Calculated properties

Measurements on AgTi2 (I4/mmm) find a = 2.96, c = 11.85 Å (MoSi2 type (C11b), converted to the accepted unit cell). We ran DFT-PBE on AgTi$_2$ (space group I4/mmm, tetragonal) and found that its unit cell dimension a is 2.936 Å and its c-axis length is 12.06 Å.